Computed values

trigonal ditantalum nitride (P3̄1m), fluorine in an interstitial position, energetically preferred site, F with 4 Ta and 3 N neighbors, referenced to F₂ gas by PBEsol on rescaled r²SCAN geometries (remark: not checked against measurements) => solution energy (without zero-point energy) -0.07 eV, solution energy (with zero-point energy from r2SCAN) -0.01 eV
a-In-Zn-O (cation ratio In:Zn = 1:3), O atom (bonded to 4 Zn at 1.90 to 2.05 Å), pristine structure from quench run 4 by r²SCAN with semicore states (remark: such values missed their lab check; a learned potential made the glass) => quadrupole coupling C_Q of ¹⁷O 1.66 MHz
an adlayer of NH on Si-terminated TiSi(210) (axes b < c < a), 0.97 nm² cell by RPBE//rev-vdW-DF2 (remark: not checked against measurements; the surface itself rearranges) => mean formation energy per adsorbate (14.4 per nm², against NH3(g) and H2(g)) 0.17 eV, mean formation energy per adsorbate (16.4 per nm², against NH3(g) and H2(g)) 0.25 eV, mean formation energy per adsorbate (18.5 per nm², against NH3(g) and H2(g)) 0.50 eV
freestanding (112)-oriented tetragonal ZrO₂ (P42/nmc) thin film with a thickness of 8 cation layers, hkl for a 3.6 × 3.6 × 5.2 Å cell, 3 O_ads (peroxo) per 37 Å² cell per side by r²SCAN+rVV10 (remark: not checked against measurements) => mean bond length of O bound to 3 cations (at the surface) 2.07 Å, mean Bader charge of O bound to 3 cations (at the surface) -1.29 e, mean bond length of peroxide O bound to 1 cation (at the surface) 2.04 Å, mean Bader charge of peroxide O bound to 1 cation (at the surface) -0.56 e, mean bond length of peroxide O bound to 2 cations (at the surface) 2.21 Å, mean Bader charge of peroxide O bound to 2 cations (at the surface) -0.66 e
the gas-phase dissociative ionization e⁻ + AlCl2(OCH2CF3) → AlCl(OCH2CF3) + Cl⁺ + 2 e⁻ by ωB97M-V//ωB97X-D3(BJ) (remark: not checked against measurements) => thermochemical threshold energy at 0 K 18.19 eV
bare monoclinic WO3(001), reaction MoO2Cl2 → MoO2Cl* + Cl* (dissociative adsorption), 1.08 nm² cell by r²SCAN+rVV10 => zero-point correction to the activation barrier (from the adsorbed state) 0.00 eV, zero-point correction to the transition-state energy (relative to the separated reactants) 0.04 eV, zero-point correction to the adsorption energy before reaction 0.03 eV, zero-point correction to the reaction energy (from the separated reactants to the product) 0.04 eV
aqueous conversion of [WO(C4H4O6)(OH)2(H2O)] (distorted octahedral, singlet, ligand bound by 1 alcohol O and 1 carboxyl O, protonated at alcohol O and carboxyl O) to [WO(C4H4O6)(OH)2] (octahedral, singlet, ligand bound by 1 alcohol O, 1 alcohol OH and 1 carboxyl O, protonated at carboxyl O and coordinated alcohol O), balanced by liquid water; ligand, in any protonation state: L-tartrate by r²SCAN-D4/SMD//B3LYP-D4 with no outer waters (remark: not checked against measurements) => standard Gibbs energy change at 25 °C 9.4 kJ/mol
bare (110)-oriented rutile SnO₂ surface, etch step CHF3(g) → CF2 (near the surface, with no covalent bond to it) + F (on 1 Sn) + H (on 1 O) (CHF3 breaking its C-F bond), in-plane cell area of 1.29 nm² by HSE06-D3(BJ)//r²SCAN+rVV10 (remark: sensitive to the slab's thickness) => calculated gap of the thin slab with its surface states (before the step) 2.39 eV, highest occupied level of the slab (before the step, relative to vacuum) -8.66 eV, lowest unoccupied level of the slab (before the step, relative to vacuum) -6.28 eV, calculated gap of the thin slab with its surface states (at the transition state) 2.44 eV
monoclinic hafnium oxide (P2₁/c), technetium dopant on a hafnium site, total spin moment of 1 μB in the +2 charge state and 2 μB in the +1 charge state by HSE06 (remark: such values missed their lab check) => relaxation energy (charge +2, from the geometry of charge +1) 0.91 eV, Huang Rhys factor (charge +2, from the geometry of charge +1) 22, effective phonon energy (charge +2, along the +2/+1 configuration coordinate) 34 meV, relaxation energy (charge +1, from the geometry of charge +2) 1.00 eV, Huang Rhys factor (charge +1, from the geometry of charge +2) 25, effective phonon energy (charge +1, along the +2/+1 configuration coordinate) 34 meV
I atom loss from gaseous SnI₂ to form SnI by PBE0-D3(BJ)//ωB97X-D3(BJ) (remark: not checked against measurements) => bond dissociation energy at 0 K 2.69 eV
monoclinic IGZO (P2/m), complex formed by hydrogen in an interstitial position and the oxygen self-interstitial, Ga and Zn ordered in rows, charge 0, spin 1/2, about C1 symmetry, nucleus: Ga with 4 O at 1.82 to 1.86 Å, 1.82 Å from the atom with the most spin by r²SCAN on HSE06 geometries (remark: this charge is never the stable one) => quadrupole coupling eQVzz/h of ⁶⁹Ga -14.2 MHz, net spin on the atom (in its Voronoi cell) -0.005 electrons
CH₃C(CH₂)NH₂ on Ni/Si-terminated NiSi(111) by detailed balance with unit sticking on RPBE//rev-vdW-DF2 (remark: the same calculation in rev-vdW-DF2 missed its lab check on binding energies) => log10 of the desorption rate constant in s⁻¹ (200 °C) 7.5, log10 of the desorption rate constant in s⁻¹ (300 °C) 9.5, log10 of the desorption rate constant in s⁻¹ (400 °C) 11.0
rutile germanium dioxide, oxygen vacancy, charge +1, spin 1/2, about C2v symmetry, nucleus: O with 3 Ge at 1.88 to 1.91 Å, 1.88 Å from the atom with the most spin, mean of 2 alike by r²SCAN on HSE06 geometries (remark: this charge is never the stable one) => quadrupole coupling eQVzz/h of ¹⁷O 8.20 MHz, net spin on the atom (in its Voronoi cell) 0.024 electrons
the gas-phase reaction TaF4I → TaF3I + F by a collision-limit estimate on r²SCAN-D4//PBE0-D3(BJ) (remark: not checked against measurements) => log10 of an upper bound on the high-pressure rate constant in s⁻¹ (200 °C) -45.4, log10 of an upper bound on the high-pressure rate constant in s⁻¹ (300 °C) -34.4, log10 of an upper bound on the high-pressure rate constant in s⁻¹ (400 °C) -26.6
zero-bias MIM junction of FE Hf₀.₅Zr₀.₅O₂(001) (Pca2_1) with Mo(110) on both sides, 8 cation planes thick, ordered alloy, bcc Mo strained to fit the film, abrupt single-domain model, polarization counted from cubic fluorite, with W in place of all the outermost cations and 1 O added for each outermost cation at its top interface, polarized toward the top interface by TASK on r²SCAN+rVV10 geometries (remark: not checked against measurements) => out-of-plane electric field in the film (negative if it opposes the polarization) -0.9 MV/cm
SiH2Cl2 adsorbed on Ru(0001), with a full layer of H in fcc hollows, coverage 0.99 per nm², intact by r²SCAN+rVV10 => deformation energy of the surface 0.00 eV, deformation energy of the adsorbate 0.00 eV, interaction energy of the deformed adsorbate and surface -0.38 eV, nonlocal dispersion term of the adsorption energy -0.29 eV, zero-point energy change on adsorption 0.01 eV, highest harmonic wavenumber of the adsorbate 2274 cm-1
aqueous cleavage of the As-O bond of As(OH)2-OAs(OH)2 (a cluster model of the native oxide of a III-V compound of As) by HF, adduct-free direct pathway, 1 M etchant, 3 added explicit waters by PBE0-D3(BJ)/SMD//B3LYP-D4 (remark: this method missed its lab check; the change with temperature is unreliable) => log10 of the Eyring rate per bond in s⁻¹ (80 °C, 1 mol/L of etchant) 0.9
reaction La(SH)₂(g) + e⁻ → La(SH)(g) + SH⁺(g) + 2e⁻ by B2GP-PLYP-D3(BJ)//ωB97X-D3(BJ) (remark: not checked against measurements) => thermochemical threshold energy at 0 K 14.14 eV
orthorhombic PtLu₂ (Pnma), structure optimized with r2SCAN, axes chosen so that c > a > b by r²SCAN + Boltzmann transport with a constant mean free path (remark: not checked against measurements) => transverse orbital magnetoresistance Δρ/ρ (averaged over three axes, with field times mean free path at 100 T nm) 2.8 %, transverse orbital magnetoresistance Δρ/ρ (averaged over three axes, with field times mean free path at 1000 T nm) 62 %, longitudinal orbital magnetoresistance Δρ/ρ (averaged over three axes, with field times mean free path at 100 T nm) 1.3 %, longitudinal orbital magnetoresistance Δρ/ρ (averaged over three axes, with field times mean free path at 1000 T nm) 23 %
ZnO (P63mc) with In on 2.08% of the Zn sites (8.8×10²⁰ cm⁻³), periodic array of neutral dopants, at the undoped r2SCAN lattice, no spin-orbit coupling by r²SCAN (remark: the same calculation in HSE06 missed its lab check) => calculated change in the band gap on doping (between the host-like band edges) -0.099 eV
the reaction cyclo[CH2CH2CH2CH2CH]* → cyclo[CH2CH2CH2CHCH]* + H* on ZrSi2(021) by non-spin-polarized r²SCAN+rVV10//rev-vdW-DF2 (remark: the same calculation in rev-vdW-DF2 missed its lab check; these minima needn't be the lowest) => forward barrier from the local minimum just before the transition state 1.395 eV, reverse barrier from the local minimum just after the transition state 0.414 eV
cubic gallium arsenide (F4̄3m), 1/2[11̄0](111) slip, on the shuffle plane, hole density n_h = 10×10²⁰ /cm³ (free carriers) by PBEsol on r²SCAN geometries (remark: not checked against measurements) => unstable stacking fault energy (relaxed only along the normal) 1110 mJ/m²
freestanding (010)-oriented Hf₀.₅Zr₀.₅O₂ thin film 2 cation layers thick, cut from the ferroelectric orthorhombic Pca2_1 phase, polar axis c, Hf and Zr in alternate planes, in-plane lattice relaxed, with areas as cut, bare by r²SCAN+rVV10 (remark: not checked against measurements; the film left that phase as it relaxed, and what it became depends on the search) => effective coordination number in cation layer 1 (counted from the surface, mean of both faces) 5.1
aqueous cleavage of the Si-H bond of Si(OSiH3)3-H (a cluster model of silicon's native oxide) by HO2⁻ (keeping its O-O bond), 3 additional explicit H₂O, etchant at 1 mol L⁻¹, associative reaction path by LC-ωPBE-D3(BJ)/SMD//B3LYP-D4 (remark: this method missed its lab check; the change with temperature is unreliable) => log10 of the Eyring rate per bond in s⁻¹ (80 °C, 1 mol/L of etchant) 3.6